compound & symmetry & system & method & heat of solution of H on C's site [eV] & heat of solution of H on C's site at saturation [eV] & change of volume by one atom of H on C's site [Å³] \\
\hline
rock salt TaC & No. 225 & dilute limit of H doping & r2SCAN meta-GGA & 0.37 & 0.61 & -2.1 \\
B1 NbC & - & dilute limit of H doping & r2SCAN meta-GGA & 0.06 & 0.38 & -0.8 \\
Ta$_{2}$HfC$_{2}$ & No. 71 & dilute limit of H doping & r2SCAN meta-GGA & 0.52 & 1.37 & -2.9 \\
hexagonal WC & No. 187 & dilute limit of H doping & r2SCAN meta-GGA & 2.63 & 2.87 & 0.1 \\
Nb$_{3}$HfC$_{4}$ & No. 221 & dilute limit of H doping & r2SCAN meta-GGA & -0.17 & 0.16 & 0.2 \\